Simulation summary

## rhombohedral Cd$_{2}$SeI$_{2}$ (space group R-3m)
r2SCAN+rVV10 results
heat of formation: -0.68 eV per atom

## tetragonal Li$_{2}$Th$_{3}$As$_{2}$O$_{4}$ (space group I4/mmm), temperature: 300
Boltzmann equation in PET-MAD, on a structure that the potential relaxed and DFT didn't results
average lattice thermal conductivity at 300 K from the Boltzmann transport equation with a machine-learned potential: 6.88 W/(m·K)
κ$_{L}$ along the highest-κ$_{L}$ direction (BTE, MLIP, 300 K): 9.18 W/(m·K)
lattice contribution to the thermal conductivity at 300 K, minimized over direction (Boltzmann equation, ML interatomic potential): 2.30 W/(m·K)
κ$_{ph}$ anisotropy ratio (max/min, 300 K, MLFF + BTE): 3.99
average lattice thermal conductivity without isotope scattering at 300 K from the Boltzmann transport equation with a machine-learned interatomic potential: 7.12 W/(m·K)
mean relative phonon linewidth at 300 K (BTE, machine-learning potential): 1.4 %